Calculated properties

Formula; Space group; Case; Functional; Remark; Result
Hf2ZrS4Se2; P3m1; arsenic-for-selenium substitution (As_Se) (next to 3 Hf), 1 in 8; HSE06+D3(BJ); -; calculated gap between filled and empty levels 0.000 eV
Sr3MnN3; Cmcm; Pt substituting for Mn, 1 in 4; PBEsol; -; calculated gap between filled and empty levels 0.000 eV
AgCrTiS4; I212121; -; revTPSS; -; calculated gap between filled and empty levels 0.018 eV
Pb4SnSe5; R-3m; aluminum-for-tin substitution (Al_Sn), 1 in 4; LDA; -; calculated gap between filled and empty levels 0.000 eV
Ga7As6Sb; Imm2; neutral gallium on the arsenic site (Ga_As) (site 3 of 3), 28-atom cell; HSE06; -; calculated gap between filled and empty levels 0.000 eV
Sn7Ge9; P3m1; -; r2SCAN; -; calculated gap between filled and empty levels 0.000 eV
NaInTiF6; P312; neutral native fluorine interstitial (F_i), 27-atom cell; RS-DDH; -; "calculated gap between filled and empty levels 3.639 eV; net spin moment of the cell 1 μB; largest spin moment on one atom 0.210 μB"
ZrTe5; Cmcm; phosphorus-for-tellurium substitution (P_Te) (next to 4 Te and 2 Zr), 1 in 30; r²SCAN+D3(BJ)-ATM; -; calculated gap between filled and empty levels 0.000 eV
In4Ga3AlP8; Pm; neutral phosphorus vacancy (V_P) (site 4 of 8), 32-atom cell; PBEsol; -; calculated gap between filled and empty levels 0.000 eV
KGa3; F222; neutral potassium vacancy (V_K) (16-fold site), 24-atom cell; PBEsol; -; calculated gap between filled and empty levels 0.000 eV
In8Te3Se4S; Pm; bismuth-for-tellurium substitution (Bi_Te) (site 1 of 3), 1 in 6; rVV10; -; calculated gap between filled and empty levels 0.000 eV
MgHg4Te5; Cm; Al substituting for Hg (site 3 of 4), 1 in 12; PBEsol; -; calculated gap between filled and empty levels 0.000 eV
In4P3As; Pmm2; Ge substituting for As, 1 in 4; rev-vdW-DF2; -; calculated gap between filled and empty levels 0.000 eV
Zr3RuZn2; P-3m1; neutral zinc on the ruthenium site (Zn_Ru), 36-atom cell; HSE06; -; calculated gap between filled and empty levels 0.000 eV
Hg5S2Te3; I-4m2; As substituting for S, 1 in 10; HSE06; -; calculated gap between filled and empty levels 0.000 eV
In2Ga3P2As3; Cm; Ge substituting for In (next to 3 As and 1 P), 1 in 6; WC; -; calculated gap between filled and empty levels 0.000 eV
rutile PbO2; -; lutetium-for-lead substitution (Lu_Pb), 12.5% Lu; HSE06; -; "calculated gap between filled and empty levels 0.000 eV; net spin moment of the cell 1 μB; largest spin moment on one atom 0.240 μB"
SrReF6; R-3; niobium-for-rhenium substitution (Nb_Re), 1 in 4; HSE06; -; "calculated gap between filled and empty levels 2.079 eV; net spin moment of the cell 10 μB; largest spin moment on one atom 2.690 μB"
LiBrF4; I-4; neutral native bromine interstitial (Br_i), 48-atom cell; LDA; -; calculated gap between filled and empty levels 0.000 eV
InGaAl3N5; Cm; carbon-for-nitrogen substitution (C_N) (next to 2 Al, 1 Ga and 1 In), 1 in 15; HISS; doubtful; calculated gap between filled and empty levels 1.800 eV
ordered PtS0.8Se1.2; P3m1; -; HSE06+D3(BJ); doubtful: it relaxed to a cell whose proportions differ from the given one's by over 8%; calculated gap between filled and empty levels 0.000 eV
Ga6Al2N3As5; P1; neutral Ga vacancy (site 4 of 6), 32-atom cell; LDA; -; calculated gap between filled and empty levels 0.000 eV
Ge11Si5; P3m1; neutral Ge vacancy (site 2 of 11), 48-atom cell; r2SCAN; -; calculated gap between filled and empty levels 0.000 eV
NaAgF2; P63/mmc; neutral silver vacancy (V_Ag), 32-atom cell; DD-r²SCANH; -; "calculated gap between filled and empty levels 3.197 eV; net spin moment of the cell 1 μB; largest spin moment on one atom 0.653 μB"